DFT results

RbAu3O2 [P-3m1] by MS2 → calculated E<sub>g</sub> 1.90 eV
GaBC [P-6m2, hexagonal] by DFT-PBE → softest optical mode frequency at q = 0 (negative if unstable) -114.9 cm⁻¹
Ba<sub>2</sub>SrTi<sub>3</sub>O<sub>9</sub> [Pm, monoclinic], +2.4% biaxial strain in the (001) plane, other dimensions held by B3LYP → calculated E<sub>g</sub> 3.84 eV
Sn<sub>3</sub>ZrPtS<sub>7</sub> [I4mm, tetragonal] by MACE-MPA-0 (machine-learned potential) → ΔH<sub>f</sub> -0.48 eV/atom
Cs2LiLuCl6 [Fm-3m], at 1.5 GPa by DFT-PBE → atomic volume 27.5 Å3/atom
kappa-Fe<sub>3</sub>AlC [Pm-3m, cubic] by DFT (r2SCAN) → density of states within about 0.2 eV of the Fermi energy 0.744 states/eV per atom, spin polarization ratio near the Fermi energy -50.40 %, largest local magnetic moment (spin contribution) 1.948 Bohr magnetons
LiPdGa<sub>2</sub> [Fm-3m, cubic] by DFT (LDA) → density of states within about 0.2 eV of the Fermi energy 0.234 states/eV per atom, Fermi-surface average of v<sub>F</sub> 10.45 10⁵ m/s
Ge4SSe3 [Pm], -0.5% biaxial strain in the (001) plane by HSE06@PBE → calculated direct gap E<sub>g</sub>,dir 1.503 eV